[r²SCAN] L10 MnGa (P4/mmm), (101) surface (remark: on (101), next to Ga and Mn): kinetic barrier to dissociative adsorption of N2 gas with the r2SCAN meta-GGA = 2.47 eV, EFS(N2 dissociation, adjacent fragments, r²SCAN) = 0.32 eV, r²SCAN transition state energy for dissociative chemisorption of N2 = 2.465 eV
[r²SCAN] Ta2GaC MAX phase, (0001) facet (remark: on the Ta side of (0001), with the saddle 1.32 eV below the gas): kinetic barrier to dissociative adsorption of N2 gas with the r2SCAN meta-GGA = 0.00 eV
[r²SCAN] Sr2ZnAl (Amm2), (001) surface (remark: on the first side of (001), with the saddle 0.51 eV below the gas): kinetic barrier to dissociative adsorption of N2 gas with the r2SCAN meta-GGA = 0.00 eV
[r²SCAN] La2Zn17 (R-3m, No. 166), (0001) facet (remark: on the LaZn3 side of (0001), next to La and Zn): kinetic barrier to dissociative adsorption of N2 gas with the r2SCAN meta-GGA = 0.83 eV, activation barrier Ea for N2(ads) dissociation calculated with the r2SCAN functional = 1.15 eV, r²SCAN transition state energy for dissociative chemisorption of N2 = 0.829 eV, EFS(N2 dissociation, adjacent fragments, r²SCAN) = -0.60 eV
[r²SCAN] Y2Ni2Ga (Immm, No. 71), (001) facet (remark: on (001), with the saddle 0.59 eV below the gas): kinetic barrier to dissociative adsorption of N2 gas with the r2SCAN meta-GGA = 0.00 eV
[r²SCAN] Mn2GaC MAX phase (P63/mmc), (0001) surface (remark: on the Mn side of (0001), next to Mn): kinetic barrier to dissociative adsorption of N2 gas with the r2SCAN meta-GGA = 1.46 eV, activation barrier Ea for N2(ads) dissociation calculated with the r2SCAN functional = 2.14 eV, r²SCAN transition state energy for dissociative chemisorption of N2 = 1.461 eV, EFS(N2 dissociation, adjacent fragments, r²SCAN) = -0.49 eV
[r²SCAN] Th2CoC (Cmcm), (010) surface (remark: on the Th side of (010)): kinetic barrier to dissociative adsorption of N2 gas with the r2SCAN meta-GGA = 0.00 eV
[r²SCAN] Ca5Ir (Pnma, No. 62), (010) facet (remark: on (010), with the saddle 1.00 eV below the gas): kinetic barrier to dissociative adsorption of N2 gas with the r2SCAN meta-GGA = 0.00 eV